{"formula": "Ti5WMn4", "sg": "P4/mmm", "case": "neutral Ti vacancy (8-fold site), 40-atom cell", "xc": "DFT (r2SCAN)", "spin polarization ratio near the Fermi energy [%]": -33.01, "net magnetic moment of the simulation cell (spin only) [μ_B]": 14.94, "highest spin moment of any atom [μ_B]": 2.832}